compound	space group	system	functional	remark	result
tetragonal hafnium silicate (HfSiO4)	I41/amd	nickel incorporated on the hafnium sublattice (Ni_{Hf}), charge -2, spin 1, about C2v symmetry, nucleus: O with 1 Si at 1.61 Å, 1 Ni at 2.07 Å and 1 Hf at 2.18 Å, 2.07 Å from the atom with the most spin, mean of 2 alike	DD-PBE0 on HSE06 geometries	-	isotropic ¹⁷O hyperfine constant A_iso -23.2 MHz; uniaxial hyperfine constant b of the oxygen-17 nucleus (A∥ = a + 2b) -3.18 MHz; ¹⁷O NQCC 3.14 MHz; Voronoi spin population of the atom 0.027 electrons
m-zirconium dioxide	-	lead incorporated on the zirconium sublattice (Pb_{Zr}), charge -1, spin 1/2, about C1 symmetry, nucleus: O with 3 Zr at 2.13 to 2.23 Å and 1 Pb at 2.38 Å, 2.38 Å from the atom with the most spin	r²SCAN on HSE06 geometries	this charge is never the stable one; in a test radical the isotropic part was over 25% off the all-electron value	isotropic ¹⁷O hyperfine constant A_iso -33.3 MHz; uniaxial hyperfine constant b of the oxygen-17 nucleus (A∥ = a + 2b) -10.5 MHz
alpha-Al2O3	R-3c	C on Al's site next to Zn on Al's site, charge -1, spin 1/2, about C1 symmetry, nucleus: O with 1 C at 1.36 Å, 1 Zn at 2.02 Å and 2 Al at 2.06 to 2.15 Å, 1.36 Å from the atom with the most spin	PBEsol on HSE06 geometries	-	isotropic ¹⁷O hyperfine constant A_iso -11.9 MHz; uniaxial hyperfine constant b of the oxygen-17 nucleus (A∥ = a + 2b) -14.2 MHz; ¹⁷O NQCC -8.51 MHz; Voronoi spin population of the atom 0.079 electrons
monoclinic hafnia	-	carbon incorporated on the oxygen sublattice paired with tin incorporated on the hafnium sublattice (C_{O}–Sn_{Hf}), charge +1, spin 1/2, on the O site with 3 Hf at a mean 2.08 Å, about C1 symmetry, nucleus: O with 2 Hf at 1.99 to 2.10 Å and 1 Sn at 2.06 Å, 2.8 Å from the atom with the most spin	r²SCAN on HSE06 geometries	this charge is never the stable one; in a test radical the isotropic part was over 25% off the all-electron value	isotropic ¹⁷O hyperfine constant A_iso -8.04 MHz; uniaxial hyperfine constant b of the oxygen-17 nucleus (A∥ = a + 2b) -3.70 MHz
ordered Hf0.5Zr0.5O2	Pc	aluminum incorporated on the zirconium sublattice paired with titanium incorporated on the hafnium sublattice (Al_{Zr}–Ti_{Hf}), polar orthorhombic phase, Hf and Zr in alternate (001) planes, charge 0, spin 1/2, about C1 symmetry, nucleus: O with 1 Al at 1.97 Å, 1 Hf at 2.31 Å and 1 Zr at 2.46 Å, with the most spin	hybrid DFT (HSE06)	a lower, rearranged state exists	isotropic ¹⁷O hyperfine constant A_iso -51.6 MHz; uniaxial hyperfine constant b of the oxygen-17 nucleus (A∥ = a + 2b) -126 MHz; ¹⁷O NQCC -13.6 MHz; asymmetry parameter η 0.28; Voronoi spin population of the atom 0.844 electrons; Ns↑ − Ns↓ in the atom's PAW sphere 0.013 electrons
cubic yttria	Ia-3	titanium incorporated on the yttrium sublattice (Ti_{Y}), charge +2, spin 1/2, on the Y site with 6 O at a mean 2.28 Å, about C1 symmetry, nucleus: O with 4 Y at 2.21 to 2.38 Å, 2.75 Å from the atom with the most spin	r²SCAN on HSE06 geometries	in a test radical the isotropic part was over 25% off the all-electron value	isotropic ¹⁷O hyperfine constant A_iso -20.1 MHz; uniaxial hyperfine constant b of the oxygen-17 nucleus (A∥ = a + 2b) -18.4 MHz
alpha-quartz SiO2	P3221	Hf on Si's site next to interstitial O, charge +2, spin 1, about C1 symmetry, nucleus: O with 2 Si at 1.61 to 1.62 Å, 2.57 Å from the atom with the most spin	hybrid DFT (HSE06)	-	isotropic ¹⁷O hyperfine constant A_iso -2.20 MHz; uniaxial hyperfine constant b of the oxygen-17 nucleus (A∥ = a + 2b) -1.57 MHz; ¹⁷O NQCC -5.32 MHz; asymmetry parameter η 0.15; Voronoi spin population of the atom 0.013 electrons; Ns↑ − Ns↓ in the atom's PAW sphere 0.001 electrons
rutile (titanium dioxide)	-	rhodium incorporated on the titanium sublattice (Rh_{Ti}), charge 0, spin 1/2, about C2h symmetry, nucleus: O with 3 Ti at 1.94 to 1.98 Å, 4.08 Å from the atom with the most spin, mean of 4 alike, the lower in isotropic coupling's size of 2 such	r²SCAN on HSE06 geometries	in a test radical the isotropic part was over 25% off the all-electron value	isotropic ¹⁷O hyperfine constant A_iso -0.75 MHz; uniaxial hyperfine constant b of the oxygen-17 nucleus (A∥ = a + 2b) -0.74 MHz
monoclinic gallium(III) oxide	-	lithium incorporated on the gallium sublattice paired with titanium incorporated on the gallium sublattice (Li_{Ga}–Ti_{Ga}), charge +1, spin 1, on the Ga site with 4 O at a mean 1.84 Å and the Ga site with 6 O at a mean 2.00 Å, about C1 symmetry, nucleus: O with 2 Ga at 1.89 to 2.01 Å and 1 Li at 1.93 Å, with the most spin	hybrid DFT (HSE06)	-	isotropic ¹⁷O hyperfine constant A_iso -30.3 MHz; uniaxial hyperfine constant b of the oxygen-17 nucleus (A∥ = a + 2b) -62.7 MHz; ¹⁷O NQCC -12.3 MHz; asymmetry parameter η 0.52; Voronoi spin population of the atom 0.821 electrons; Ns↑ − Ns↓ in the atom's PAW sphere 0.013 electrons
alpha-quartz germania	P3121	nitrogen incorporated on the oxygen sublattice paired with yttrium incorporated on the germanium sublattice (N_{O}–Y_{Ge}), charge +1, spin 1/2, about C1 symmetry, nucleus: O with 1 N at 1.33 Å and 1 Ge at 1.84 Å, 1.33 Å from the atom with the most spin	PBEsol on HSE06 geometries	a lower, rearranged state exists	isotropic ¹⁷O hyperfine constant A_iso -13.2 MHz; uniaxial hyperfine constant b of the oxygen-17 nucleus (A∥ = a + 2b) -50.0 MHz; ¹⁷O NQCC -10.6 MHz; Voronoi spin population of the atom 0.290 electrons